Calculated properties

cubic VPt3 (space group Pm-3m), Zn-on-Pt substitution (Zn_Pt), 1/24 substitution by DFT (r2SCAN) -> near-Fermi-level density of states (DOS, window half-width ≈ 0.4 eV) 0.806 states/eV per atom, spin polarisation in the vicinity of the Fermi level 64.02 %, net μ_spin per cell 12.01 Bohr magnetons, highest spin magnetic moment among all atomic sites 1.829 Bohr magnetons
SrCu2O3 (space group Pmmn), Ca substituting for Sr, 1 in 8 by hybrid DFT (HSE06) -> near-Fermi-level density of states (DOS, window half-width ≈ 0.4 eV) 0.237 states/eV per atom